- ScSi on InAlP2(001): r2SCAN with HSE06 band edges (remark: this method failed a lab check: a barrier's change between two contacts on one III–V crystal; this method failed a lab check: a barrier's change between two nitrides or other such compounds on Si or Ge) Schottky barrier Φ_n 0.871 eV, Schottky barrier Φ_p 1.36 eV
- cubic BaTe(100) covered by rhombohedral SrZrN2(10-14): r2SCAN+rVV10 with HSE06 band edges valence band discontinuity ΔE_v (positive if higher in SrZrN2) 0.267 eV, conduction band discontinuity ΔE_c (positive if higher in SrZrN2) -0.629 eV
- chalcopyrite CuBS2(103) deposited on orthorhombic FeP2(001): r2SCAN+rVV10 work of separation W_sep 1.42 J m⁻², shortest film–substrate distance 2.19 Å, interface dipole Δ -0.159 eV
- BaCdAsF (space group P4/nmm): r2SCAN+rVV10 modulus of rigidity 29 GPa, Young's modulus (Y) 74 GPa
- cubic Ge(100) deposited on L-Mg2NF(001): r2SCAN+rVV10 work of separation W_sep 1.49 J m⁻², shortest film–substrate distance 2.19 Å, interface dipole Δ 2.45 eV
- rhombohedral NiTiO3(0001) deposited on cubic InP(111)B: r2SCAN+rVV10 work of separation W_sep 1.40 J m⁻², shortest film–substrate distance 2.10 Å, interface dipole Δ -0.400 eV
- fcc Pb(111)/cubic HfO2(111) stack: r2SCAN+rVV10 with HSE06 band edges (remark: this method failed a lab check: a barrier's change between two metals on one substrate) Schottky barrier Φ_n 0.999 eV, Schottky barrier Φ_p 4.43 eV
- cubic V3Sn(100) deposited on tetragonal SnO2(100): r2SCAN+rVV10 (remark: this method failed a lab check: work of separation) work of separation W_sep 3.94 J m⁻²
- rhombohedral RbLaSe2(10-14) deposited on tetragonal InPS4(100): r2SCAN+rVV10 work of separation W_sep 0.404 J m⁻², shortest film–substrate distance 2.53 Å, interface dipole Δ -0.384 eV
- P212121 BaGeO3(001) on P63/mmc MoS2(0001): r2SCAN+rVV10 with HSE06 band edges valence band discontinuity ΔE_v (positive if higher in BaGeO3) -1.39 eV, conduction band discontinuity ΔE_c (positive if higher in BaGeO3) 2.67 eV
- Pb2Y2O7 (space group Fd-3m): r2SCAN epitaxial strain on silicon (001) at the optimal symmetry-conserving lattice match 2.1 %, misfit strain for the best simple symmetry-preserving match to Si(001) 2.1 %, epitaxial strain on Si(001) (best simple match) 2.1 %
- β-Al0.25In0.25Ga1.5O3/β-Ga1.5Al0.5O3 interface on a (001) β-Ga2O3 substrate: a dielectric-dependent hybrid + SOC (remark: this method failed a lab check: barrier for holes) valence band discontinuity ΔE_v (positive if higher in β-Al0.25In0.25Ga1.5O3) 0.00797 eV
- tetragonal LaCuOS(001) deposited on cubic Mg2Sn(110), coincidence cell 4: r2SCAN+rVV10 work of separation W_sep 1.19 J m⁻², shortest film–substrate distance 2.50 Å, interface dipole Δ -0.350 eV
- rock-salt LuN(100) deposited on cubic Si(111), coincidence cell 3: r2SCAN+rVV10 shortest film–substrate distance 1.81 Å
- rhombohedral CsICl2(01-12) deposited on tetragonal BaCu2O2(112): r2SCAN+rVV10 work of separation W_sep 1.02 J m⁻², shortest film–substrate distance 2.17 Å, interface dipole Δ 1.08 eV
- Fm-3m Cu(111) on Fm-3m K2Se(111): r2SCAN+rVV10 with HSE06 band edges (remark: this method failed a lab check: a barrier's change between two metals on one substrate) Schottky barrier Φ_n -0.0786 eV, Schottky barrier Φ_p 3.04 eV
- GaS bilayer: r2SCAN+rVV10 (remark: this method failed a lab check: work of separation) ideal work of separation 0.240 J m⁻²
- In(101)–monolayer PdSe2 interface: r2SCAN+rVV10 with HSE06 band edges (remark: this method failed a lab check: a barrier's change between two contacts, against spectra) Schottky barrier Φ_n 0.554 eV, Schottky barrier Φ_p 1.69 eV
- cubic ZrB12(111) deposited on rhombohedral TlSbTe2(0001): r2SCAN+rVV10 shortest film–substrate distance 2.54 Å, interface dipole Δ 2.08 eV
- Ca2Sn3O8 (space group C2/m): HSE06 with spin-orbit coupling where it matters, at 300 K electron density-of-states effective mass (HSE06) 0.38 m0
- Pm-3m TaIr3(100) on Fm-3m YSe(100): r2SCAN+rVV10 work of separation W_sep 3.28 J m⁻², shortest film–substrate distance 2.57 Å, Φ(TaIr3) − Φ(YSe) 2.33 eV
- cubic NaCl(100) covered by tetragonal AlGaAs2(001) [zincblende (100)]: r2SCAN+rVV10 with HSE06 band edges valence band discontinuity ΔE_v (positive if higher in AlGaAs2) 3.51 eV, conduction band discontinuity ΔE_c (positive if higher in AlGaAs2) -1.43 eV
- fcc Al(111) deposited on rhombohedral Bi2Te2S(0001), coincidence cell 2: r2SCAN+rVV10 (remark: this method failed a lab check: work of separation) work of separation W_sep 0.421 J m⁻²
- I4/mmm Cs2HgO2(001) on F-43m GaSb(100): r2SCAN+rVV10 work of separation W_sep 0.560 J m⁻², shortest film–substrate distance 1.94 Å, interface dipole Δ -4.04 eV